DFT results

| Compound | Case | Functional | Remark | Core-level Pt 4f7/2 binding energy (from the Fermi level, calibrated to one measured line) [eV] | Core-level Pt 4f7/2 binding-energy shift (relative to the substrate's own line) [eV] |
|---|---|---|---|---|---|
| clean Pt(111) surface | surface Pt atom (bonded to 9 Pt, and to Mo of the adsorbate; 0.1 Å above the adsorbate-free surface's top heavy atom; one of 2 alike) beside the adsorbed product of the step MoO2Cl* → MoO2* + Cl* (earlier: MoO2Cl2 dissociates at its bond to Cl), coverage 0.94 per nm² | RPBE ΔSCF on r2SCAN+rVV10 geometries | its lab check passed, but had no case like this; the program warned about the relaxation's electronic state; the product may have lower forms | 71.43 | 0.37 |